a-Se55Te32Ge13 was studied in r2SCAN+rVV10 (remark: a learned potential made the glass), where its harmonic heat capacity at 500 K equals 0.262 J/(g K) and its harmonic heat capacity at 600 K equals 0.263 J/(g K).